DFT results

* GaN, Ga vacancy neighboring a Si substitutional on Ga, charge 0, C1 symmetry, local vibrational mode: the 7th highest of 7, in a phonon gap: r²SCAN (remark: the ground state's spin is unsure) angle of the motion from the c axis (for the defect's Si) 21 degrees
* wurtzite ZnO (P63mc), Al on Zn's site next to Mg on Zn's site, charge +1, Cs symmetry, local vibrational mode: the 7th highest of 9, in a phonon gap: r²SCAN angle of the motion from the c axis (for the defect's Mg) 43 degrees